Computed values

With Boltzmann equation in r2SCAN, we obtain for Li7TaO6 (space group P1) (temperature: 300) an average κ$_L$ (r2SCAN, 300 K) of 3.21 W/mK, a lattice thermal conductivity along the least conductive direction at 300 K (BTE, r2SCAN) of 2.80 W/mK, a max/min LTC anisotropy at 300 K (DFT-r2SCAN + BTE) of 1.25, an average frequency-normalised phonon linewidth at 300 K (Boltzmann transport, r2SCAN) of 5.22 % and a proportion of κ$_L$ due to wave-like phonon tunnelling at 300 K (Boltzmann equation, r2SCAN) of 24.21 %.